Relaxed structures from a DFT study of an adlayer of Al(CH3) on Ir(100)

They can include metastable forms and reference structures, such as a clean host or a free molecule. Learned potentials proposed many of the starting structures, and made any amorphous part.

A slab (Al12C12H36Ir80), relaxed in rev-vdW-DF2 with the first 48 atoms held:
140
Lattice="10.9144 0 0 0 10.9144 0 0 0 25" pbc="T T F"
Ir 0 0 6
Ir 2.729 0 6
Ir 5.457 0 6
Ir 8.186 0 6
Ir 0 2.729 6
Ir 2.729 2.729 6
Ir 5.457 2.729 6
Ir 8.186 2.729 6
Ir 0 5.457 6
Ir 2.729 5.457 6
Ir 5.457 5.457 6
Ir 8.186 5.457 6
Ir 0 8.186 6
Ir 2.729 8.186 6
Ir 5.457 8.186 6
Ir 8.186 8.186 6
Ir 1.364 1.364 7.929
Ir 4.093 1.364 7.929
Ir 6.822 1.364 7.929
Ir 9.55 1.364 7.929
Ir 1.364 4.093 7.929
Ir 4.093 4.093 7.929
Ir 6.822 4.093 7.929
Ir 9.55 4.093 7.929
Ir 1.364 6.822 7.929
Ir 4.093 6.822 7.929
Ir 6.822 6.822 7.929
Ir 9.55 6.822 7.929
Ir 1.364 9.55 7.929
Ir 4.093 9.55 7.929
Ir 6.822 9.55 7.929
Ir 9.55 9.55 7.929
Ir 0 0 9.859
Ir 2.729 0 9.859
Ir 5.457 0 9.859
Ir 8.186 0 9.859
Ir 0 2.729 9.859
Ir 2.729 2.729 9.859
Ir 5.457 2.729 9.859
Ir 8.186 2.729 9.859
Ir 0 5.457 9.859
Ir 2.729 5.457 9.859
Ir 5.457 5.457 9.859
Ir 8.186 5.457 9.859
Ir 0 8.186 9.859
Ir 2.729 8.186 9.859
Ir 5.457 8.186 9.859
Ir 8.186 8.186 9.859
Ir 9.567 1.343 11.799
Ir 1.366 1.36 11.837
Ir 4.073 1.383 11.793
Ir 6.825 1.37 11.799
Ir 1.383 4.078 11.795
Ir 4.096 4.1 11.824
Ir 6.815 4.113 11.794
Ir 9.557 4.088 11.808
Ir 1.357 6.827 11.808
Ir 4.099 6.802 11.794
Ir 6.819 6.815 11.824
Ir 9.531 6.837 11.795
Ir 4.09 9.545 11.799
Ir 6.841 9.532 11.793
Ir 1.348 9.572 11.799
Ir 9.548 9.554 11.837
Ir 5.457 0 13.582
Ir 8.195 2.725 13.614
Ir 0 5.457 13.611
Ir 2.719 8.19 13.614
Ir 8.159 0.013 13.732
Ir 0.003 2.737 13.719
Ir 5.479 2.727 13.69
Ir 8.202 5.443 13.716
Ir 2.712 5.471 13.716
Ir 5.436 8.188 13.69
Ir 10.912 8.177 13.719
Ir 2.755 10.902 13.732
Ir 2.748 2.736 13.816
Ir 8.167 8.179 13.816
Ir 0 0 13.855
Ir 5.457 5.457 13.852
Al 4.355 1.208 15.423
Al 9.404 1.559 15.442
Al 7.024 3.895 15.429
Al 1.165 4.275 15.433
Al 9.749 6.64 15.433
Al 3.891 7.02 15.429
Al 1.51 9.357 15.442
Al 6.56 9.707 15.423
Al 1.425 1.355 15.474
Al 4.076 4.111 15.485
Al 6.838 6.804 15.485
Al 9.489 9.56 15.474
H 6.126 1.004 17.155
C 5.103 1.388 17.241
C 5.812 9.528 17.241
H 4.788 9.913 17.155
C 7.366 3.618 17.346
C 3.547 7.299 17.346
C 1.984 1.311 17.377
C 9.639 1.581 17.409
C 0.929 4.292 17.389
C 9.985 6.627 17.389
C 1.276 9.338 17.409
C 8.931 9.609 17.377
H 5.188 2.429 17.534
H 7.323 2.549 17.55
C 3.973 4.318 17.458
C 6.942 6.599 17.458
H 3.59 8.368 17.548
H 5.727 8.487 17.535
H 2.557 0.407 17.59
H 2.657 2.149 17.555
H 8.386 3.959 17.573
H 10.772 4.22 17.593
H 0.142 6.699 17.594
H 2.527 6.958 17.572
H 8.258 8.771 17.558
H 8.357 10.513 17.587
H 10.31 0.777 17.718
H 10.071 2.529 17.741
H 3.232 5.067 17.721
H 7.681 5.849 17.722
H 0.842 8.391 17.743
H 0.605 10.143 17.717
H 1.279 5.229 17.831
H 9.635 5.69 17.833
H 1.425 3.48 17.915
H 4.936 4.661 17.851
H 5.979 6.261 17.853
H 9.489 7.44 17.913
H 4.595 0.848 18.046
H 8.704 1.437 17.959
H 3.707 3.414 18.008
H 6.682 4.107 18.043
H 4.23 6.812 18.044
H 7.211 7.504 18.006
H 2.211 9.482 17.958
H 6.32 10.069 18.046
H 1.172 1.373 18.109
H 9.743 9.55 18.109

A slab (Al13C13H39Ir80), relaxed in rev-vdW-DF2 with the first 48 atoms held:
145
Lattice="10.9144 0 0 0 10.9144 0 0 0 25" pbc="T T F"
Ir 0 0 6
Ir 2.729 0 6
Ir 5.457 0 6
Ir 8.186 0 6
Ir 0 2.729 6
Ir 2.729 2.729 6
Ir 5.457 2.729 6
Ir 8.186 2.729 6
Ir 0 5.457 6
Ir 2.729 5.457 6
Ir 5.457 5.457 6
Ir 8.186 5.457 6
Ir 0 8.186 6
Ir 2.729 8.186 6
Ir 5.457 8.186 6
Ir 8.186 8.186 6
Ir 1.364 1.364 7.929
Ir 4.093 1.364 7.929
Ir 6.822 1.364 7.929
Ir 9.55 1.364 7.929
Ir 1.364 4.093 7.929
Ir 4.093 4.093 7.929
Ir 6.822 4.093 7.929
Ir 9.55 4.093 7.929
Ir 1.364 6.822 7.929
Ir 4.093 6.822 7.929
Ir 6.822 6.822 7.929
Ir 9.55 6.822 7.929
Ir 1.364 9.55 7.929
Ir 4.093 9.55 7.929
Ir 6.822 9.55 7.929
Ir 9.55 9.55 7.929
Ir 0 0 9.859
Ir 2.729 0 9.859
Ir 5.457 0 9.859
Ir 8.186 0 9.859
Ir 0 2.729 9.859
Ir 2.729 2.729 9.859
Ir 5.457 2.729 9.859
Ir 8.186 2.729 9.859
Ir 0 5.457 9.859
Ir 2.729 5.457 9.859
Ir 5.457 5.457 9.859
Ir 8.186 5.457 9.859
Ir 0 8.186 9.859
Ir 2.729 8.186 9.859
Ir 5.457 8.186 9.859
Ir 8.186 8.186 9.859
Ir 1.361 1.381 11.797
Ir 4.102 1.351 11.805
Ir 6.826 1.362 11.832
Ir 9.549 1.365 11.835
Ir 1.348 4.097 11.797
Ir 4.093 4.087 11.804
Ir 6.838 4.07 11.769
Ir 9.553 4.085 11.825
Ir 1.362 6.809 11.789
Ir 4.083 6.831 11.775
Ir 6.823 6.824 11.801
Ir 9.561 6.816 11.803
Ir 4.109 9.55 11.792
Ir 1.361 9.553 11.804
Ir 6.812 9.572 11.8
Ir 9.53 9.556 11.792
Ir 5.466 5.449 13.601
Ir 2.726 -0.001 13.677
Ir 2.736 2.735 13.679
Ir 5.465 2.745 13.703
Ir 8.168 5.447 13.678
Ir 2.746 5.471 13.69
Ir 2.727 8.183 13.674
Ir 5.44 8.166 13.698
Ir 8.17 8.187 13.665
Ir 10.906 8.195 13.683
Ir 0.005 10.906 13.694
Ir 0.04 2.736 13.835
Ir 8.172 2.751 13.833
Ir 0.024 5.476 13.809
Ir 5.433 10.891 13.836
Ir 8.183 10.877 13.84
Al 1.379 1.149 15.431
Al 4.087 1.581 15.426
Al 6.633 4.273 15.443
Al 4.287 6.621 15.404
Al 9.357 6.832 15.374
Al 1.369 7.032 15.43
Al 3.868 9.537 15.442
Al 6.805 1.336 15.477
Al 9.549 1.374 15.463
Al 1.62 4.112 15.469
Al 9.592 4.12 15.479
Al 6.793 9.314 15.474
Al 9.771 9.543 15.462
H 7.982 5.952 17.166
C 8.644 6.809 17.182
C 4.431 6.229 17.325
H 8.021 7.686 17.274
C 1.441 0.857 17.372
C 6.725 1.01 17.425
C 9.506 1.598 17.433
C 4.026 1.949 17.353
C 6.675 4.223 17.434
C 1.971 4.308 17.402
C 9.986 4.403 17.4
H 4.535 5.145 17.383
C 1.167 7.41 17.354
H 0.953 8.477 17.425
C 6.501 9.024 17.411
C 3.55 9.391 17.383
C 9.783 9.467 17.447
H 10.529 5.338 17.494
H 6.171 7.993 17.531
H 0.617 0.208 17.642
H 2.357 0.354 17.647
H 3.117 2.48 17.59
H 4.86 2.605 17.577
H 3.046 4.315 17.554
H 2.475 9.398 17.552
H 7.515 0.32 17.709
H 5.785 0.525 17.661
H 8.748 2.331 17.706
H 10.455 1.965 17.8
H 10.641 3.629 17.775
H 7.538 3.66 17.789
H 1.581 5.244 17.797
H 5.325 6.647 17.793
H 0.326 6.89 17.821
H 3.95 8.467 17.8
H 9.851 8.452 17.813
H 5.713 9.658 17.797
H 8.866 9.896 17.848
H 5.791 3.753 17.863
H 6.712 5.212 17.893
H 3.574 6.499 17.94
H 10.611 10.004 17.904
H 9.291 0.692 17.988
H 4.094 1.103 18.036
H 1.359 1.75 17.992
H 1.552 3.514 18.024
H 2.051 7.22 17.962
H 3.979 10.216 17.959
H 6.808 1.891 18.062
H 9.125 4.453 18.067
H 9.272 6.731 18.07
H 7.355 9.172 18.071

A slab (Al13C13H39Ir80), relaxed in rev-vdW-DF2 with the first 48 atoms held:
145
Lattice="10.9144 0 0 0 10.9144 0 0 0 25" pbc="T T F"
Ir 0 0 6
Ir 2.729 0 6
Ir 5.457 0 6
Ir 8.186 0 6
Ir 0 2.729 6
Ir 2.729 2.729 6
Ir 5.457 2.729 6
Ir 8.186 2.729 6
Ir 0 5.457 6
Ir 2.729 5.457 6
Ir 5.457 5.457 6
Ir 8.186 5.457 6
Ir 0 8.186 6
Ir 2.729 8.186 6
Ir 5.457 8.186 6
Ir 8.186 8.186 6
Ir 1.364 1.364 7.929
Ir 4.093 1.364 7.929
Ir 6.822 1.364 7.929
Ir 9.55 1.364 7.929
Ir 1.364 4.093 7.929
Ir 4.093 4.093 7.929
Ir 6.822 4.093 7.929
Ir 9.55 4.093 7.929
Ir 1.364 6.822 7.929
Ir 4.093 6.822 7.929
Ir 6.822 6.822 7.929
Ir 9.55 6.822 7.929
Ir 1.364 9.55 7.929
Ir 4.093 9.55 7.929
Ir 6.822 9.55 7.929
Ir 9.55 9.55 7.929
Ir 0 0 9.859
Ir 2.729 0 9.859
Ir 5.457 0 9.859
Ir 8.186 0 9.859
Ir 0 2.729 9.859
Ir 2.729 2.729 9.859
Ir 5.457 2.729 9.859
Ir 8.186 2.729 9.859
Ir 0 5.457 9.859
Ir 2.729 5.457 9.859
Ir 5.457 5.457 9.859
Ir 8.186 5.457 9.859
Ir 0 8.186 9.859
Ir 2.729 8.186 9.859
Ir 5.457 8.186 9.859
Ir 8.186 8.186 9.859
Ir 1.361 1.382 11.798
Ir 4.102 1.352 11.805
Ir 6.826 1.362 11.833
Ir 9.549 1.365 11.836
Ir 1.349 4.097 11.796
Ir 4.093 4.088 11.804
Ir 6.837 4.069 11.767
Ir 9.554 4.084 11.822
Ir 1.362 6.809 11.79
Ir 4.083 6.831 11.776
Ir 6.822 6.826 11.801
Ir 9.56 6.818 11.803
Ir 1.362 9.554 11.804
Ir 4.109 9.55 11.792
Ir 6.811 9.574 11.799
Ir 9.53 9.557 11.792
Ir 5.467 5.449 13.601
Ir 2.727 0 13.675
Ir 2.737 2.736 13.682
Ir 5.467 2.747 13.702
Ir 8.167 5.446 13.669
Ir 2.746 5.471 13.692
Ir 2.727 8.184 13.674
Ir 5.441 8.167 13.7
Ir 8.169 8.19 13.659
Ir 10.904 8.198 13.686
Ir 0.006 10.906 13.696
Ir 0.04 2.74 13.835
Ir 8.172 2.752 13.831
Ir 0.023 5.475 13.805
Ir 5.434 10.893 13.841
Ir 8.185 10.873 13.848
Al 1.382 1.158 15.425
Al 4.089 1.586 15.43
Al 6.635 4.275 15.445
Al 4.286 6.622 15.402
Al 9.366 6.823 15.357
Al 1.371 7.029 15.427
Al 3.863 9.538 15.444
Al 6.808 1.337 15.481
Al 9.551 1.375 15.458
Al 1.616 4.114 15.472
Al 9.586 4.122 15.478
Al 6.785 9.315 15.481
Al 9.786 9.544 15.479
H 7.674 6.285 16.971
C 8.54 6.933 17.106
H 8.149 7.932 17.19
C 4.445 6.212 17.317
C 1.492 0.867 17.363
C 6.767 1.008 17.43
C 9.56 1.621 17.425
C 4.077 1.981 17.353
C 6.702 4.216 17.439
C 1.894 4.301 17.419
C 9.897 4.483 17.402
H 4.48 5.122 17.363
C 1.164 7.392 17.353
H 0.996 8.466 17.436
C 6.47 9.049 17.424
C 3.531 9.395 17.383
H 10.457 5.41 17.484
H 2.456 9.403 17.547
C 9.822 9.477 17.472
H 0.693 0.193 17.645
H 2.425 0.384 17.612
H 3.186 2.544 17.596
H 4.938 2.61 17.551
H 2.962 4.341 17.624
H 6.171 8.011 17.566
H 7.571 0.327 17.698
H 5.835 0.513 17.679
H 10.516 2.017 17.744
H 8.796 2.339 17.718
H 7.497 3.545 17.759
H 1.461 5.217 17.812
H 5.381 6.568 17.754
H 0.294 6.907 17.806
H 3.93 8.47 17.802
H 9.93 8.465 17.842
H 5.664 9.672 17.786
H 10.503 3.715 17.865
H 5.777 3.859 17.89
H 6.89 5.182 17.91
H 8.894 9.876 17.884
H 10.634 10.045 17.922
H 9.386 0.716 17.997
H 4.131 1.141 18.046
H 1.407 1.75 17.995
H 1.472 3.483 18.007
H 8.992 4.592 17.996
H 3.629 6.535 17.964
H 9.04 6.685 18.044
H 2.034 7.15 17.966
H 3.956 10.22 17.963
H 6.846 1.883 18.074
H 7.311 9.239 18.093

A slab (Al13C13H39Ir80), relaxed in rev-vdW-DF2 with the first 48 atoms held:
145
Lattice="10.9144 0 0 0 10.9144 0 0 0 25" pbc="T T F"
Ir 0 0 6
Ir 2.729 0 6
Ir 5.457 0 6
Ir 8.186 0 6
Ir 0 2.729 6
Ir 2.729 2.729 6
Ir 5.457 2.729 6
Ir 8.186 2.729 6
Ir 0 5.457 6
Ir 2.729 5.457 6
Ir 5.457 5.457 6
Ir 8.186 5.457 6
Ir 0 8.186 6
Ir 2.729 8.186 6
Ir 5.457 8.186 6
Ir 8.186 8.186 6
Ir 1.364 1.364 7.929
Ir 4.093 1.364 7.929
Ir 6.822 1.364 7.929
Ir 9.55 1.364 7.929
Ir 1.364 4.093 7.929
Ir 4.093 4.093 7.929
Ir 6.822 4.093 7.929
Ir 9.55 4.093 7.929
Ir 1.364 6.822 7.929
Ir 4.093 6.822 7.929
Ir 6.822 6.822 7.929
Ir 9.55 6.822 7.929
Ir 1.364 9.55 7.929
Ir 4.093 9.55 7.929
Ir 6.822 9.55 7.929
Ir 9.55 9.55 7.929
Ir 0 0 9.859
Ir 2.729 0 9.859
Ir 5.457 0 9.859
Ir 8.186 0 9.859
Ir 0 2.729 9.859
Ir 2.729 2.729 9.859
Ir 5.457 2.729 9.859
Ir 8.186 2.729 9.859
Ir 0 5.457 9.859
Ir 2.729 5.457 9.859
Ir 5.457 5.457 9.859
Ir 8.186 5.457 9.859
Ir 0 8.186 9.859
Ir 2.729 8.186 9.859
Ir 5.457 8.186 9.859
Ir 8.186 8.186 9.859
Ir 1.366 1.358 11.763
Ir 4.098 1.363 11.828
Ir 6.82 1.368 11.837
Ir 9.546 1.362 11.826
Ir 1.367 4.096 11.797
Ir 4.107 4.088 11.81
Ir 6.822 4.075 11.792
Ir 9.536 4.088 11.808
Ir 1.365 6.832 11.755
Ir 4.081 6.82 11.796
Ir 6.82 6.817 11.812
Ir 9.561 6.821 11.794
Ir 1.365 9.55 11.807
Ir 4.108 9.553 11.797
Ir 6.822 9.57 11.798
Ir 9.536 9.553 11.797
Ir 0.017 0.002 13.699
Ir 2.715 0.001 13.698
Ir 0.026 2.72 13.675
Ir 2.703 2.724 13.688
Ir 0.017 5.481 13.666
Ir 2.711 5.482 13.678
Ir 5.454 5.455 13.695
Ir 8.187 5.457 13.7
Ir 0.005 8.177 13.692
Ir 2.724 8.177 13.694
Ir 5.455 8.18 13.68
Ir 8.189 8.179 13.682
Ir 5.45 2.761 13.837
Ir 8.19 2.751 13.836
Ir 5.449 10.885 13.83
Ir 8.196 10.886 13.824
Al 1.369 1.318 15.416
Al 9.808 4.112 15.395
Al 4.342 6.818 15.447
Al 9.305 6.819 15.45
Al 1.359 6.871 15.41
Al 6.822 9.338 15.437
Al 3.85 9.54 15.442
Al 9.785 9.54 15.436
Al 6.822 1.333 15.484
Al 4.088 1.387 15.45
Al 9.563 1.382 15.458
Al 3.753 4.114 15.451
Al 6.815 4.283 15.474
H 0.533 3.493 17.076
C 10.686 4.27 17.132
H 0.303 5.216 17.12
H 2.225 3.571 17.333
C 2.999 4.333 17.257
H 2.49 5.293 17.304
H 6.897 7.802 17.343
C 6.834 8.888 17.341
C 6.85 0.89 17.41
C 1.423 1.048 17.381
C 9.524 1.747 17.419
C 4.216 1.803 17.394
C 4.671 6.548 17.383
C 9.13 6.582 17.412
C 1.41 7.249 17.35
C 3.614 9.487 17.404
C 9.992 9.513 17.401
H 5.018 2.528 17.531
C 6.898 4.301 17.461
H 5.085 5.553 17.498
H 0.833 8.156 17.521
H 6.002 0.251 17.64
H 7.735 0.303 17.625
H 8.697 2.428 17.618
H 8.771 5.58 17.618
H 2.429 7.492 17.627
H 2.541 9.562 17.608
H 0.092 9.841 17.639
H 0.547 0.495 17.7
H 2.297 0.467 17.657
H 3.315 2.235 17.798
H 10.423 2.213 17.784
H 7.799 3.81 17.845
H 6.921 5.331 17.826
H 5.408 7.245 17.768
H 9.865 8.526 17.829
H 6.042 3.814 17.944
H 10.077 6.688 17.94
H 8.421 7.279 17.853
H 3.968 8.563 17.854
H 5.928 9.185 17.87
H 7.685 9.271 17.901
H 9.301 10.167 17.928
H 4.115 10.298 17.93
H 9.369 0.875 18.047
H 4.453 0.959 18.034
H 1.442 1.967 17.977
H 3.804 6.585 18.041
H 6.832 1.744 18.093
H 3.664 4.246 18.119
H 10.14 4.181 18.074
H 1.064 6.489 18.056

A slab (Al13C13H39Ir80), relaxed in rev-vdW-DF2 with the first 48 atoms held:
145
Lattice="10.9144 0 0 0 10.9144 0 0 0 25" pbc="T T F"
Ir 0 0 6
Ir 2.729 0 6
Ir 5.457 0 6
Ir 8.186 0 6
Ir 0 2.729 6
Ir 2.729 2.729 6
Ir 5.457 2.729 6
Ir 8.186 2.729 6
Ir 0 5.457 6
Ir 2.729 5.457 6
Ir 5.457 5.457 6
Ir 8.186 5.457 6
Ir 0 8.186 6
Ir 2.729 8.186 6
Ir 5.457 8.186 6
Ir 8.186 8.186 6
Ir 1.364 1.364 7.929
Ir 4.093 1.364 7.929
Ir 6.822 1.364 7.929
Ir 9.55 1.364 7.929
Ir 1.364 4.093 7.929
Ir 4.093 4.093 7.929
Ir 6.822 4.093 7.929
Ir 9.55 4.093 7.929
Ir 1.364 6.822 7.929
Ir 4.093 6.822 7.929
Ir 6.822 6.822 7.929
Ir 9.55 6.822 7.929
Ir 1.364 9.55 7.929
Ir 4.093 9.55 7.929
Ir 6.822 9.55 7.929
Ir 9.55 9.55 7.929
Ir 0 0 9.859
Ir 2.729 0 9.859
Ir 5.457 0 9.859
Ir 8.186 0 9.859
Ir 0 2.729 9.859
Ir 2.729 2.729 9.859
Ir 5.457 2.729 9.859
Ir 8.186 2.729 9.859
Ir 0 5.457 9.859
Ir 2.729 5.457 9.859
Ir 5.457 5.457 9.859
Ir 8.186 5.457 9.859
Ir 0 8.186 9.859
Ir 2.729 8.186 9.859
Ir 5.457 8.186 9.859
Ir 8.186 8.186 9.859
Ir 1.345 1.379 11.77
Ir 4.101 1.357 11.795
Ir 6.815 1.372 11.84
Ir 9.538 1.375 11.84
Ir 1.334 4.106 11.784
Ir 4.098 4.094 11.806
Ir 6.816 4.053 11.803
Ir 9.543 4.087 11.83
Ir 1.363 6.807 11.781
Ir 4.094 6.83 11.775
Ir 6.84 6.827 11.795
Ir 9.571 6.816 11.802
Ir 1.352 9.543 11.784
Ir 4.111 9.547 11.781
Ir 6.824 9.57 11.786
Ir 9.531 9.558 11.801
Ir 2.695 2.742 13.605
Ir 5.483 5.482 13.59
Ir 2.757 5.463 13.685
Ir 8.193 5.469 13.701
Ir 0.01 8.191 13.685
Ir 2.729 8.172 13.671
Ir 5.456 8.177 13.69
Ir 8.191 8.186 13.684
Ir 0.003 10.913 13.685
Ir 2.683 10.879 13.661
Ir 8.169 2.756 13.834
Ir 0.046 5.489 13.845
Ir 5.473 10.862 13.793
Ir 0.036 2.733 13.858
Ir 8.172 10.891 13.863
Ir 5.458 2.863 13.991
Al 4.026 1.327 15.13
Al 1.364 1.181 15.428
Al 4.289 6.666 15.368
Al 9.36 6.844 15.426
Al 3.892 9.495 15.411
Al 9.782 9.547 15.428
Al 6.784 1.311 15.52
Al 9.524 1.371 15.464
Al 1.608 4.115 15.472
Al 9.623 4.118 15.47
Al 6.801 4.465 15.502
Al 1.39 7.038 15.454
Al 6.826 9.289 15.468
H 4.035 4.091 15.901
C 4.617 3.176 15.979
H 3.877 2.514 16.53
H 5.35 3.252 16.772
H 5.908 6.589 17.229
C 4.816 6.576 17.263
C 10.235 9.63 17.34
C 3.488 9.718 17.332
C 1.659 1.247 17.409
C 6.201 1.257 17.445
C 9.188 1.391 17.431
C 2.218 4.202 17.385
C 10.065 4.172 17.404
H 2.912 5.038 17.442
C 9.169 6.969 17.386
C 1.617 7.125 17.426
C 6.714 9.167 17.442
H 2.396 9.739 17.384
H 5.131 1.004 17.534
C 6.89 4.461 17.515
H 0.002 8.809 17.534
H 10.769 10.555 17.534
H 10.696 3.315 17.643
H 10.647 5.074 17.592
H 8.52 7.8 17.645
H 8.66 0.484 17.726
H 2.701 1.41 17.718
H 8.563 2.239 17.714
H 2.773 3.329 17.729
H 2.632 6.863 17.721
H 4.521 5.657 17.776
H 8.721 6.062 17.773
H 1.459 8.135 17.807
H 6.714 8.125 17.764
H 5.796 9.617 17.823
H 3.85 10.651 17.777
H 1.371 0.308 17.887
H 1.079 2.053 17.866
H 7.532 3.657 17.877
H 7.286 5.394 17.916
H 10.106 7.107 17.924
H 4.512 7.413 17.89
H 7.556 9.665 17.934
H 6.725 0.499 18.022
H 10.095 1.444 18.04
H 6.335 2.196 17.986
H 5.919 4.338 18.007
H 0.951 6.451 17.973
H 3.827 8.915 17.987
H 9.24 4.17 18.116
H 1.443 4.383 18.131
H 9.425 9.559 18.069

A slab (Al14C14H42Ir80), relaxed in rev-vdW-DF2 with the first 48 atoms held:
150
Lattice="10.9144 0 0 0 10.9144 0 0 0 25" pbc="T T F"
Ir 0 0 6
Ir 2.729 0 6
Ir 5.457 0 6
Ir 8.186 0 6
Ir 0 2.729 6
Ir 2.729 2.729 6
Ir 5.457 2.729 6
Ir 8.186 2.729 6
Ir 0 5.457 6
Ir 2.729 5.457 6
Ir 5.457 5.457 6
Ir 8.186 5.457 6
Ir 0 8.186 6
Ir 2.729 8.186 6
Ir 5.457 8.186 6
Ir 8.186 8.186 6
Ir 1.364 1.364 7.929
Ir 4.093 1.364 7.929
Ir 6.822 1.364 7.929
Ir 9.55 1.364 7.929
Ir 1.364 4.093 7.929
Ir 4.093 4.093 7.929
Ir 6.822 4.093 7.929
Ir 9.55 4.093 7.929
Ir 1.364 6.822 7.929
Ir 4.093 6.822 7.929
Ir 6.822 6.822 7.929
Ir 9.55 6.822 7.929
Ir 1.364 9.55 7.929
Ir 4.093 9.55 7.929
Ir 6.822 9.55 7.929
Ir 9.55 9.55 7.929
Ir 0 0 9.859
Ir 2.729 0 9.859
Ir 5.457 0 9.859
Ir 8.186 0 9.859
Ir 0 2.729 9.859
Ir 2.729 2.729 9.859
Ir 5.457 2.729 9.859
Ir 8.186 2.729 9.859
Ir 0 5.457 9.859
Ir 2.729 5.457 9.859
Ir 5.457 5.457 9.859
Ir 8.186 5.457 9.859
Ir 0 8.186 9.859
Ir 2.729 8.186 9.859
Ir 5.457 8.186 9.859
Ir 8.186 8.186 9.859
Ir 1.365 1.341 11.774
Ir 4.096 1.359 11.817
Ir 6.819 1.368 11.806
Ir 9.544 1.357 11.814
Ir 1.366 4.099 11.787
Ir 4.104 4.09 11.791
Ir 6.824 4.075 11.775
Ir 9.54 4.093 11.792
Ir 1.365 6.85 11.778
Ir 4.079 6.826 11.79
Ir 6.823 6.824 11.789
Ir 9.563 6.827 11.79
Ir 1.364 9.545 11.818
Ir 4.089 9.55 11.815
Ir 9.552 9.546 11.819
Ir 6.823 9.573 11.785
Ir 0.016 2.728 13.65
Ir 2.711 2.73 13.661
Ir 0.017 5.465 13.656
Ir 2.716 5.463 13.665
Ir 5.465 5.456 13.659
Ir 8.182 5.459 13.675
Ir 5.474 8.185 13.665
Ir 8.164 8.181 13.683
Ir 0.008 0.015 13.79
Ir 2.714 0.014 13.791
Ir 8.181 2.75 13.795
Ir 5.462 2.756 13.805
Ir 2.727 8.149 13.834
Ir 10.913 8.14 13.836
Ir 5.472 10.901 13.801
Ir 8.167 10.905 13.79
Al 9.738 4.088 15.345
Al 4.093 1.382 15.44
Al 9.549 1.382 15.443
Al 1.364 1.56 15.442
Al 3.89 4.09 15.367
Al 4.322 6.811 15.387
Al 9.307 6.808 15.428
Al 4.091 9.548 15.424
Al 9.545 9.545 15.411
Al 6.822 1.357 15.473
Al 6.825 4.305 15.457
Al 1.38 6.591 15.535
Al 6.815 9.277 15.512
Al 1.359 9.54 15.462
H 0.526 3.814 17.081
C 10.5 4.375 17.103
H 10.761 5.419 17.118
H 6.003 6.985 17.149
C 3.312 4.379 17.202
C 4.971 6.648 17.223
H 2.356 3.857 17.306
H 3.109 5.431 17.272
C 6.813 1.191 17.438
C 1.355 1.371 17.423
C 4.153 1.828 17.37
C 9.479 1.871 17.366
C 6.889 4.352 17.445
C 8.918 6.665 17.354
C 1.279 9.254 17.398
C 4.028 9.76 17.386
C 9.481 9.807 17.361
H 4.984 2.505 17.531
H 8.652 2.556 17.511
H 5.015 5.607 17.498
H 7.933 7.092 17.515
C 6.77 9.082 17.506
H 8.837 5.627 17.642
C 1.459 6.52 17.577
H 0.402 8.662 17.609
H 8.574 10.317 17.641
H 5.942 0.636 17.747
H 3.266 2.338 17.688
H 10.368 2.379 17.681
H 2.131 8.672 17.703
H 3.179 10.373 17.661
H 10.321 10.415 17.669
H 7.681 0.662 17.793
H 0.473 0.838 17.754
H 2.215 0.807 17.764
H 6.916 5.378 17.799
H 4.921 10.234 17.765
H 6.007 3.886 17.898
H 7.772 3.859 17.859
H 5.897 8.555 17.853
H 7.633 8.551 17.877
H 3.922 8.807 17.904
H 9.518 8.883 17.933
H 4.271 0.986 18.044
H 6.793 2.141 17.965
H 1.369 2.331 17.954
H 3.955 4.125 18.045
H 9.967 4.17 18.033
H 1.454 5.507 17.961
H 0.609 7.025 18.036
H 2.363 7.002 17.966
H 9.626 7.13 18.045
H 4.472 7.168 18.046
H 6.777 10.03 18.026
H 1.246 10.127 18.041
H 9.347 1.043 18.056
